## orthorhombic Br₂FTl₃ [Immm, #71]
DFT-r2SCAN results
remark: without LO-TO splitting
ω_max(Γ): 149 cm^-1

## orthorhombic AgS₄TiY [Imma, #74]
GW (G0W0@r2SCAN) results
calculated band gap: 0.90 eV

## trigonal Cd₃HgSTe₃ [P3m1, #156]
SOGGA11-X results
mean atomic volume: 33.3 Å^3/atom

## orthorhombic AsCaMgSbSr [Cmc2₁, #36]
DFT-PBEsol results
compression modulus: 40 GPa

## Heusler Co₂ScSn, +3% biaxial strain parallel to (001), zero out-of-plane strain
PET-OMat-S (machine-learned potential) results
E_strain: 24.92 meV/atom
average in-plane stress (tensile positive): 8.291 GPa

## La2ZnPtO6 [R-3]
PET-OMat-S (machine-learned potential) results
elastic stiffness c44: 50.09 GPa
ν_H: 0.358
longitudinal wave velocity of the polycrystalline aggregate: 5.071 km/s
isotropic aggregate V_S: 2.385 km/s
θ_D^el: 341.1 K

## Cd2GeO4 [C2/m], on the lattice of Cd2HfO4
DFT-PBEsol results
remark: without LO-TO splitting
ω_max(Γ): 614 cm^-1

## half-Heusler GePtTi, +3% biaxial strain parallel to (110), zero out-of-plane strain
PET-MAD-S 1.6 (machine-learned potential) results
E_strain: 32.51 meV/atom
average in-plane stress (tensile positive): 9.179 GPa

## monoclinic Li₂N₉Na [C2/m, #12]
optPBE-vdW results
reciprocal of the direction-averaged inverse hole effective mass: 2.152 mₑ
highest Gamma-point phonon wavenumber of the calculated cell: 2196 cm^-1
mixing energy relative to LiN₃ and NaN₃ in the C2/m structure: 7.675 meV/atom

## hexagonal Ag₃Ti [P6₃/mmc, #194], (0001) in-plane biaxial strain of -2%
PBEsol+SOC results
calculated band gap: 0.00 eV

## monoclinic PRuSe [P2₁/c, #14]
PET-OMat-S (machine-learned potential) results
mean atomic volume: 16.6 Å^3/atom

## trigonal AsClSe [P3m1, #156]
r2SCAN+D3(BJ) results
mean atomic volume: 23.9 Å^3/atom